Relaxed structures from a DFT study of W at the Σ27 (115)[1-10] symmetric tilt grain boundary in fcc Cu

They can include metastable forms and reference structures, such as a clean host or a free molecule. Learned potentials proposed many of the starting structures, and made any amorphous part.

A slab (Cu215W), relaxed in r2SCAN with the first 30 atoms held:
216
Lattice="7.5851 0 0 0 13.1378 0 0 0 37.52" pbc="T T F"
Cu 1.266 6.223 17.369
Cu 3.794 6.223 17.369
Cu 6.323 6.223 17.369
Cu 1.266 12.188 17.697
Cu 3.794 12.188 17.697
Cu 6.323 12.188 17.697
Cu 0.002 4.132 17.846
Cu 2.53 4.132 17.846
Cu 5.058 4.132 17.846
Cu 1.266 9.626 17.923
Cu 3.794 9.626 17.923
Cu 6.323 9.626 17.923
Cu 0.002 1.092 18.563
Cu 2.53 1.092 18.563
Cu 5.058 1.092 18.563
Cu 0.002 7.661 18.952
Cu 2.53 7.661 18.952
Cu 5.058 7.661 18.952
Cu 1.266 3.057 19.593
Cu 3.794 3.057 19.593
Cu 6.323 3.057 19.593
Cu 0.002 10.701 19.669
Cu 2.53 10.701 19.669
Cu 5.058 10.701 19.669
Cu 1.266 5.619 19.819
Cu 3.794 5.619 19.819
Cu 6.323 5.619 19.819
Cu 1.266 12.792 20.146
Cu 3.794 12.792 20.146
Cu 6.323 12.792 20.146
Cu 2.512 5.336 6.496
Cu 5.041 5.336 6.495
Cu 7.569 5.336 6.496
Cu 1.251 9.744 7.046
Cu 3.78 9.744 7.047
Cu 6.308 9.744 7.047
Cu 2.515 2.806 7.161
Cu 5.043 2.807 7.162
Cu 7.571 2.806 7.161
Cu 1.255 0.558 7.466
Cu 3.783 0.558 7.466
Cu 6.312 0.559 7.466
Cu 1.25 7.219 7.538
Cu 3.778 7.219 7.538
Cu 6.306 7.219 7.538
Cu 2.515 11.551 8.202
Cu 5.043 11.551 8.201
Cu 7.571 11.551 8.202
Cu 1.249 4.643 8.419
Cu 3.778 4.643 8.419
Cu 6.305 4.643 8.419
Cu 2.516 8.922 8.934
Cu 5.045 8.922 8.934
Cu 7.573 8.922 8.934
Cu 1.248 2.261 9.215
Cu 3.777 2.261 9.216
Cu 6.305 2.261 9.216
Cu 2.516 6.474 9.624
Cu 5.044 6.474 9.625
Cu 7.572 6.474 9.624
Cu 1.25 13.012 9.819
Cu 3.779 13.013 9.818
Cu 6.307 13.013 9.818
Cu 1.256 10.633 10.334
Cu 3.784 10.633 10.333
Cu 6.313 10.633 10.333
Cu 2.516 4 10.491
Cu 5.044 4.001 10.492
Cu 7.572 4 10.491
Cu 1.256 8.224 10.973
Cu 3.784 8.224 10.974
Cu 6.313 8.224 10.973
Cu 2.518 1.517 11.254
Cu 5.046 1.517 11.255
Cu 7.574 1.517 11.254
Cu 1.258 5.774 11.68
Cu 3.786 5.775 11.681
Cu 6.314 5.775 11.681
Cu 2.522 12.274 11.888
Cu 5.049 12.273 11.888
Cu 7.577 12.274 11.888
Cu 2.526 9.914 12.443
Cu 5.054 9.913 12.442
Cu 7.582 9.914 12.443
Cu 1.259 3.222 12.522
Cu 3.788 3.222 12.522
Cu 6.316 3.222 12.523
Cu 2.527 7.495 12.996
Cu 5.056 7.495 12.996
Cu 7.584 7.495 12.996
Cu 1.257 0.789 13.367
Cu 3.786 0.788 13.369
Cu 6.313 0.788 13.369
Cu 0 4.985 13.67
Cu 2.529 4.985 13.67
Cu 5.057 4.985 13.671
Cu 1.263 11.582 14.01
Cu 3.792 11.582 14.013
Cu 6.319 11.582 14.013
Cu 1.267 9.148 14.482
Cu 3.795 9.148 14.482
Cu 6.323 9.148 14.482
Cu 2.526 2.526 14.598
Cu 5.055 2.527 14.601
Cu 7.583 2.526 14.599
Cu 1.269 6.677 14.954
Cu 3.797 6.678 14.953
Cu 6.326 6.678 14.953
Cu 2.524 0.129 15.625
Cu 5.052 0.13 15.629
Cu 7.58 0.129 15.625
Cu 1.265 4.363 15.723
Cu 3.793 4.364 15.724
Cu 6.322 4.364 15.724
Cu 0.001 10.745 16.03
Cu 2.529 10.746 16.03
Cu 5.058 10.744 16.032
Cu 0.006 8.187 16.425
Cu 2.534 8.187 16.425
Cu 5.063 8.187 16.425
Cu 1.263 2.098 16.735
Cu 3.79 2.101 16.737
Cu 6.32 2.101 16.737
Cu 1.263 8.669 20.782
Cu 3.789 8.668 20.779
Cu 6.322 8.668 20.778
Cu 0.007 1.616 21.091
Cu 2.534 1.616 21.091
Cu 5.063 1.618 21.089
Cu 0.002 4.176 21.486
Cu 2.528 4.176 21.485
Cu 5.058 4.177 21.486
Cu 1.265 10.932 21.791
Cu 3.795 10.934 21.792
Cu 6.32 10.934 21.791
Cu 2.524 6.7 21.892
Cu 5.052 6.698 21.888
Cu 7.58 6.699 21.892
Cu 1.27 0.106 22.566
Cu 3.801 0.109 22.561
Cu 6.325 0.109 22.561
Cu 2.527 9.098 22.92
Cu 5.054 9.093 22.907
Cu 7.582 9.098 22.92
Cu 1.267 2.576 23.034
Cu 3.795 2.579 23.032
Cu 6.324 2.579 23.032
Cu 1.262 5.01 23.508
Cu 3.788 5.018 23.501
Cu 6.321 5.019 23.501
Cu 2.531 11.552 23.846
Cu 5.057 11.553 23.848
Cu 7.584 11.552 23.846
Cu 1.256 7.357 24.144
Cu 3.788 7.361 24.151
Cu 6.309 7.362 24.151
Cu 2.529 0.922 24.522
Cu 5.056 0.925 24.519
Cu 7.583 0.923 24.522
Cu 1.259 9.79 24.999
Cu 3.794 9.789 24.994
Cu 6.309 9.787 24.993
Cu 2.526 3.343 25.072
Cu 7.581 3.344 25.072
Cu 5.054 3.354 25.06
Cu 2.521 5.707 25.626
Cu 5.048 5.707 25.628
Cu 7.574 5.707 25.624
Cu 1.259 12.334 25.843
Cu 3.791 12.34 25.837
Cu 6.314 12.339 25.837
Cu 2.518 8.084 26.268
Cu 5.045 8.09 26.28
Cu 7.573 8.082 26.267
Cu 1.257 1.652 26.54
Cu 3.794 1.663 26.536
Cu 6.305 1.663 26.537
Cu 2.531 10.557 27.03
Cu 5.048 10.567 27.049
Cu 7.563 10.557 27.032
Cu 1.254 4.055 27.174
Cu 3.782 4.062 27.178
Cu 6.311 4.064 27.177
Cu 1.249 6.425 27.691
Cu 3.774 6.442 27.701
Cu 6.31 6.443 27.701
Cu 5.047 13.039 27.898
Cu 2.536 13.064 27.89
Cu 7.559 13.064 27.891
Cu 1.251 8.808 28.312
Cu 3.781 8.821 28.33
Cu 6.307 8.822 28.329
Cu 5.045 2.346 28.585
Cu 2.516 2.358 28.586
Cu 7.576 2.36 28.586
Cu 3.791 11.216 29.141
Cu 6.299 11.22 29.141
W 1.254 11.243 29.212
Cu 2.518 4.971 29.314
Cu 5.044 4.958 29.299
Cu 7.567 4.972 29.316
Cu 1.252 0.652 30.001
Cu 3.787 0.651 30.002
Cu 6.301 0.651 30.002
Cu 1.253 7.092 30.051
Cu 3.794 7.095 30.065
Cu 6.298 7.097 30.064
Cu 2.518 9.348 30.413
Cu 7.567 9.348 30.413
Cu 5.043 9.35 30.384
Cu 1.252 3.184 30.483
Cu 3.783 3.163 30.48
Cu 6.307 3.163 30.48
Cu 5.043 11.913 31.061
Cu 2.535 11.942 31.188
Cu 7.554 11.945 31.186

A slab (Cu215W), relaxed in r2SCAN with the first 30 atoms held:
216
Lattice="7.5851 0 0 0 13.1378 0 0 0 37.52" pbc="T T F"
Cu 1.266 6.223 17.369
Cu 3.794 6.223 17.369
Cu 6.323 6.223 17.369
Cu 1.266 12.188 17.697
Cu 3.794 12.188 17.697
Cu 6.323 12.188 17.697
Cu 0.002 4.132 17.846
Cu 2.53 4.132 17.846
Cu 5.058 4.132 17.846
Cu 1.266 9.626 17.923
Cu 3.794 9.626 17.923
Cu 6.323 9.626 17.923
Cu 0.002 1.092 18.563
Cu 2.53 1.092 18.563
Cu 5.058 1.092 18.563
Cu 0.002 7.661 18.952
Cu 2.53 7.661 18.952
Cu 5.058 7.661 18.952
Cu 1.266 3.057 19.593
Cu 3.794 3.057 19.593
Cu 6.323 3.057 19.593
Cu 0.002 10.701 19.669
Cu 2.53 10.701 19.669
Cu 5.058 10.701 19.669
Cu 1.266 5.619 19.819
Cu 3.794 5.619 19.819
Cu 6.323 5.619 19.819
Cu 1.266 12.792 20.146
Cu 3.794 12.792 20.146
Cu 6.323 12.792 20.146
Cu 2.512 5.335 6.496
Cu 5.04 5.335 6.495
Cu 7.569 5.335 6.496
Cu 1.251 9.743 7.047
Cu 3.779 9.744 7.047
Cu 6.308 9.743 7.047
Cu 2.514 2.806 7.161
Cu 5.043 2.806 7.161
Cu 7.571 2.807 7.162
Cu 1.255 0.558 7.466
Cu 3.783 0.558 7.466
Cu 6.312 0.558 7.466
Cu 1.249 7.218 7.538
Cu 3.778 7.219 7.537
Cu 6.306 7.218 7.538
Cu 2.514 11.551 8.202
Cu 5.043 11.551 8.202
Cu 7.571 11.551 8.202
Cu 1.249 4.643 8.419
Cu 3.777 4.643 8.419
Cu 6.305 4.643 8.419
Cu 2.516 8.922 8.934
Cu 5.044 8.922 8.934
Cu 7.573 8.922 8.935
Cu 1.248 2.261 9.215
Cu 3.777 2.261 9.215
Cu 6.305 2.261 9.216
Cu 2.515 6.474 9.624
Cu 5.043 6.474 9.625
Cu 7.572 6.474 9.626
Cu 1.25 13.013 9.818
Cu 3.779 13.013 9.818
Cu 6.307 13.013 9.818
Cu 1.256 10.633 10.333
Cu 3.784 10.633 10.334
Cu 6.312 10.633 10.333
Cu 2.515 4 10.491
Cu 5.044 4 10.492
Cu 7.572 4 10.491
Cu 1.256 8.223 10.974
Cu 3.784 8.224 10.974
Cu 6.312 8.224 10.974
Cu 2.517 1.517 11.254
Cu 5.045 1.517 11.254
Cu 7.574 1.517 11.255
Cu 1.258 5.774 11.681
Cu 3.786 5.775 11.681
Cu 6.314 5.774 11.681
Cu 2.521 12.274 11.887
Cu 5.049 12.274 11.887
Cu 7.577 12.274 11.888
Cu 2.526 9.914 12.443
Cu 5.054 9.914 12.443
Cu 7.582 9.914 12.441
Cu 1.258 3.222 12.522
Cu 3.787 3.222 12.522
Cu 6.316 3.222 12.522
Cu 2.527 7.495 12.996
Cu 5.055 7.495 12.996
Cu 7.584 7.495 12.996
Cu 1.257 0.788 13.369
Cu 3.785 0.788 13.367
Cu 6.313 0.788 13.369
Cu 0 4.985 13.67
Cu 2.528 4.985 13.671
Cu 5.056 4.985 13.671
Cu 1.262 11.582 14.011
Cu 3.791 11.583 14.011
Cu 6.319 11.582 14.011
Cu 1.266 9.148 14.481
Cu 3.795 9.148 14.482
Cu 6.324 9.148 14.481
Cu 2.526 2.526 14.599
Cu 5.054 2.526 14.599
Cu 7.582 2.526 14.6
Cu 1.269 6.677 14.953
Cu 3.797 6.679 14.954
Cu 6.325 6.678 14.953
Cu 2.524 0.129 15.627
Cu 5.052 0.129 15.627
Cu 7.58 0.129 15.625
Cu 1.264 4.363 15.723
Cu 3.792 4.364 15.724
Cu 6.321 4.363 15.724
Cu 0.001 10.745 16.03
Cu 2.529 10.745 16.029
Cu 5.058 10.745 16.03
Cu 0.006 8.186 16.424
Cu 2.534 8.188 16.424
Cu 5.063 8.188 16.425
Cu 1.263 2.1 16.737
Cu 3.791 2.101 16.735
Cu 6.319 2.099 16.737
Cu 1.263 8.672 20.777
Cu 3.791 8.669 20.779
Cu 6.319 8.673 20.777
Cu 0.006 1.617 21.091
Cu 2.535 1.617 21.089
Cu 5.063 1.617 21.089
Cu 0.001 4.176 21.483
Cu 2.529 4.173 21.485
Cu 5.058 4.175 21.484
Cu 1.262 10.936 21.795
Cu 3.791 10.932 21.784
Cu 6.323 10.936 21.795
Cu 2.523 6.702 21.884
Cu 5.052 6.702 21.884
Cu 7.58 6.698 21.886
Cu 1.268 0.113 22.567
Cu 3.797 0.11 22.564
Cu 6.326 0.112 22.566
Cu 2.526 9.1 22.916
Cu 5.051 9.099 22.915
Cu 7.58 9.096 22.913
Cu 1.266 2.579 23.035
Cu 3.795 2.574 23.033
Cu 6.323 2.578 23.034
Cu 1.262 5.013 23.498
Cu 3.79 5.016 23.494
Cu 6.317 5.013 23.499
Cu 2.53 11.555 23.843
Cu 5.054 11.554 23.841
Cu 7.584 11.558 23.851
Cu 1.256 7.359 24.14
Cu 3.783 7.357 24.143
Cu 6.31 7.359 24.139
Cu 2.527 0.925 24.526
Cu 5.055 0.926 24.525
Cu 7.584 0.926 24.528
Cu 1.257 9.791 24.993
Cu 3.787 9.794 24.991
Cu 6.315 9.79 24.992
Cu 2.529 3.344 25.068
Cu 5.049 3.346 25.067
Cu 7.582 3.34 25.069
Cu 2.52 5.706 25.618
Cu 5.049 5.706 25.617
Cu 7.576 5.7 25.613
Cu 1.259 12.343 25.849
Cu 3.786 12.338 25.84
Cu 6.311 12.341 25.848
Cu 2.518 8.087 26.256
Cu 5.046 8.087 26.257
Cu 7.575 8.078 26.253
Cu 3.787 1.645 26.557
Cu 1.263 1.664 26.56
Cu 6.309 1.663 26.56
Cu 7.572 10.548 27.043
Cu 2.521 10.556 27.029
Cu 5.041 10.556 27.029
Cu 1.258 4.071 27.171
Cu 3.785 4.058 27.168
Cu 6.312 4.069 27.169
Cu 1.251 6.438 27.686
Cu 3.78 6.435 27.686
Cu 6.309 6.438 27.685
Cu 2.536 13.025 27.925
Cu 5.025 13.025 27.925
W 7.573 13.042 28.02
Cu 1.252 8.793 28.306
Cu 3.779 8.81 28.307
Cu 6.305 8.793 28.307
Cu 2.521 2.371 28.599
Cu 5.043 2.37 28.598
Cu 7.576 2.422 28.629
Cu 1.289 11.116 29.131
Cu 6.269 11.118 29.132
Cu 3.779 11.174 29.121
Cu 2.521 4.969 29.291
Cu 5.04 4.968 29.292
Cu 7.573 5.005 29.308
Cu 3.78 0.659 30.016
Cu 3.783 7.084 30.048
Cu 1.299 0.749 30.077
Cu 6.262 0.748 30.081
Cu 1.262 7.1 30.058
Cu 6.305 7.102 30.057
Cu 2.528 9.319 30.383
Cu 5.032 9.318 30.384
Cu 7.572 9.323 30.374
Cu 3.781 3.165 30.501
Cu 1.262 3.253 30.509
Cu 6.301 3.252 30.508
Cu 7.572 11.977 30.928
Cu 2.53 11.907 31.035
Cu 5.027 11.907 31.037
